formula  space group  functional  result
CaYZn2Ga2  P-3m1  SevenNet-l3i5 (machine-learned potential)  Voigt–Reuss–Hill shear modulus 24.31 GPa; Hill Young's modulus EH 63.39 GPa; stiffness matrix element C11 114.9 GPa; stiffness matrix element C12 51.44 GPa; stiffness matrix element C13 37.30 GPa; stiffness matrix element C33 51.83 GPa
V2ReS6  Cm  rVV10  softest optical mode frequency at q = 0 (negative if unstable) 157.4 cm-1